When In(101) [I4/mmm] on MoS$_{2}$(0001) [P6$_{3}$/mmc] is calculated with r2SCAN+rVV10 with HSE06 band edges (remark: this method failed a lab check: a barrier's change between two metals on one substrate), the E$_{c}$ − E$_{F}$ at the interface is 0.389 eV and the E$_{F}$ − E$_{v}$ at the interface is 1.06 eV.

We ran r²SCAN on W2O5 (C2/c) and found that its calculated VBM–CBM gap is 0.00 eV.